1. Mg₃ZnO₄ (P4/nmm): HSE06 heat of formation -2.5 eV atom⁻¹
2. zinc cyanamide (ZnCN₂) (R3̄m): rVV10 heat of formation -0.1 eV atom⁻¹